| Formula | System | Method | Remark | Result |
|---|---|---|---|---|
| 2H-aluminum nitride | substitutional beryllium impurity at the aluminum site adjacent to an aluminum vacancy, total magnetic moment 0 μB for q = 0 and 1 μB for q = -1 | DD-r2SCAN + one-dimensional multiphonon theory with HSE06 coupling | the spin is unsure; may be a broken-symmetry spin state; from an extrapolated curve; other routes probably dominate; such values missed their lab check badly, and real capture can be far faster | σ$_p$(T = 300 K) for direct multiphonon capture of a hole at a defect of charge -1 1.1e-17 cm² |
| amorphous phase of In-Ga-Zn-O with 5:1:6 cation stoichiometry | Zn atom (bonded to 4 O at 1.94 to 2.07 Å), melt-quench model no. 4, without defects | r2SCAN with semicore states | such values missed their lab check; a learned potential made the glass | ⁶⁷Zn quadrupole coupling C_Q (eQV_zz/h) -25.5 MHz |